Calculated properties

Li5W3O11(OH) in P-1 by hybrid DFT (HSE06) → calculated min. direct gap 6.06 eV, calculated electronic band gap E$_g$ with SOC included 6.02 eV